Simulation summary

We ran hybrid DFT (HSE06) on H_i defect in amorphous In-Ga oxide, cation ratio In:Ga = 1:5 (mean of the values at the individual sites) (remark: a learned potential made the glass; not checked against measurements; a larger cell would probably lower r2SCAN's barrier at some sites) and found that its ΔE‡ of the lowest-barrier hop from H on metal to hydroxyl, defect charge -1 is 1.25 eV.
When a Ga atom (bonded to 4 N at 1.95 to 1.97 Å; 1.0 Å into the Al0.5Ga0.5N from the interface at the N face (000-1) of GaN) in a stack of pseudomorphic Al0.5Ga0.5N layer on a GaN(0001) substrate is calculated with hybrid DFT (HSE06) (remark: one small model of the interface; the alloy is an ordered stand-in), the ground-state intrinsic atomic orbital (IAO) charge on the gallium atom is 0.85 e.
When gaseous WCl5 (p = 10 Pa, p(N2) = 100 Pa) is calculated with PBE0-D3(BJ) (remark: not checked against measurements; spin-orbit coupling is treated only roughly; a ground state's spin is unsure), the common logarithm of the equilibrium monomer content at 100 °C, as a fraction of formula units is 0.0, the common logarithm of the equilibrium monomer content at 200 °C, as a fraction of formula units is 0.0, the common logarithm of the equilibrium monomer content at 300 °C, as a fraction of formula units is 0.0 and the common logarithm of the equilibrium monomer content at 400 °C, as a fraction of formula units is 0.0.
We ran r2SCAN on r2SCAN+rVV10 geometries on a W atom (in F5W; bonded to 5 F, and to 2 Mo of the surface) of the adsorbed product of the step WF6 → WF5* + F* on bare Mo(110) (coverage 0.89 per nm²) (remark: the product may have lower forms) and found that its ground-state q_Bader(W) is 2.03 e, its QTAIM charge of W in the presence of the core hole, including the hole's charge is 1.60 e and its core-hole-induced increase in the adsorbate's Bader electron count (overestimates CT) is 1.32.
We ran DFT (r2SCAN) on an adsorbed Ta atom on the Si termination of C40 TaSi2(10-11) (as-cleaved surface cell kept, top atoms shifted to the lowest minimum found) (remark: not checked against measurements; its lowest form is Ta on Si's site plus Si adatom) and found that its ΔE_f^eff vs. stoichiometric bulk at 300 °C is 1.48 eV.
When the gas-phase reaction AgCl(thf) → AgCl + THF (thf: tetrahydrofuran) is calculated with a collision-limit estimate on CCSD(T)//PBE0-D3(BJ) (remark: not checked against measurements), the log10 of the upper limit to the high-pressure-limit rate constant (s⁻¹) at 200 °C is 6.1, the log10 of the upper limit to the high-pressure-limit rate constant (s⁻¹) at 300 °C is 8.0 and the log10 of the upper limit to the high-pressure-limit rate constant (s⁻¹) at 400 °C is 9.4.
When an In2S3 monolayer (α-In2Se3 prototype) (at +4% biaxial strain, uniform polarization reversal at fixed lattice, starting with the fourfold metal below and sixfold above, s is the path length over all atoms) is calculated with r2SCAN+rVV10 (remark: not checked against measurements), the electric potential of the vacuum above relative to the vacuum below at s = 2.11 Å is -0.39 V and the electric potential of the vacuum above relative to the vacuum below at s = 2.4 Å is 0.00 V.
When the reaction Ta(NMe2)5 → C10H29N5Ta* + H* (by C-H scission; Ta(NMe2)5 = pentakis(dimethylamido)tantalum) at a full inhibitor layer of acetylacetone (enol) (bound by Hacac → C5H7O2* + ½ H2; 2.5 per nm²), less one molecule per cell, on bare Ru(0001) surface (1.57 nm² of surface per supercell) is calculated with r2SCAN+rVV10, the C–H distance of the forming or breaking bond in the activated complex is 1.62 angstrom, the H–Ru distance of the forming or breaking bond in the activated complex is 1.61 angstrom and the C–Ru distance of the forming or breaking bond in the activated complex is 2.34 angstrom.
We ran r2SCAN+rVV10 on the reaction O-AlMe2* + N2O → O-AlMe(OMe)* + N2 (oxidant's insertion; following O-H* + AlMe3 → O-AlMe2* + CH4; the grafted Al is bonded to one O and one OH of the surface) on α-cristobalite SiO2(101) terminated by 4.9 non-geminal single silanol groups per nm² (slab model with a 1.63 nm² lateral cell) and found that its QTAIM (Bader) charge of the reacting Al atom at the transition state is 2.50 e, its QTAIM (Bader) charge of the reacting C atom at the transition state is -0.48 e, its QTAIM (Bader) charge of the reacting N atom at the transition state is 0.08 e and its QTAIM (Bader) charge of the reacting O atom at the transition state is -0.64 e.
When wurtzite Al0.67Sc0.33N with 8.33% Y on the cation sublattice ((0001) film, biaxial strain ε = -3%, one quasi-random cation arrangement in an Al28Sc16Y4N48 cell) is calculated with DFT-PBEsol (remark: not checked against measurements), the a-axis length is 3.233 angstrom and the lattice parameter c is 5.190 angstrom.
When an O atom (neighbours Ga at 1.86 Å (which has 4 O), Zn at 1.96 Å (4 O), In at 2.15 Å (3 O); 4.35 Å from the defect) at an O vacancy holding one H (charge 0; as H on metal; the missing O was bonded to 1 In, 1 Ga and 2 Zn; nearest metals Ga at 1.8 Å, Zn at 2.3 Å, In at 2.5 Å, Zn at 2.5 Å and Ga at 3.4 Å) in amorphous In-Ga-Zn-O (In:Ga:Zn = 1:1:2) is calculated with DFT (r2SCAN) (remark: not checked against measurements; a learned potential made the glass; this form is never the stable one in HSE06), the Fermi contact coupling A_iso of ¹⁷O is -47.2 MHz, the smallest-magnitude principal component of the oxygen-17 hyperfine interaction is -35.1 MHz, the principal ¹⁷O hyperfine coupling constant of intermediate magnitude is -35.3 MHz and the largest-magnitude principal value of the ¹⁷O hyperfine tensor is -71.3 MHz.
When the gas-phase dissociative ionization e⁻ + VO(OiPr)2 → V(OiPr)2 + O⁺ + 2 e⁻ is calculated with r2SCAN-D4//ωB97X-D3(BJ) (remark: not checked against measurements), the 0 K thermochemical limit for the reaction is 20.17 eV.